Calculated properties

3C-SiC (F-43m), B on C's site next to B on Si's site, 3C polytype, charge -1, spin 1/2, about C3v symmetry, nucleus: Si with 3 C at 1.89 to 1.92 Å and 1 B at 1.93 Å, 1.93 Å from the atom with the most spin, mean of 3 alike | DD-PBE0 on HSE06 geometries (remark: the isotropic part lacks core polarization) | Si-29 contact hyperfine constant 10.5 MHz | ²⁹Si anisotropic hyperfine parameter b (with A∥ = a + 2b) -1.42 MHz